First-principles data

| Compound | Space group | Case | Theory | Result |
|---|---|---|---|---|
| MnFe₂Co₈Ni | Cmm2 | - | r²SCAN | theoretical band gap 0.00 eV |
| ZrTa₅Ru₆ | P2/m | (001) surface, d_slab = 6.8 Å | GGA-PBEsol | WF 4.72 eV |
| Nb2Se3 | P3m1 | - | r²SCAN | D(E) averaged from about 0.2 eV below to about 0.2 eV above EF 0.452 states/eV per atom |
| Ta₂NiPtSi₂ | P4̄m2 | - | mBEEF | V/N 15.9 Å3/atom |